{"formula": "Rh3Ru2OsBa3P6", "sg": "F222", "xc": "BEEF-vdW", "theoretical band gap [eV]": 0.00}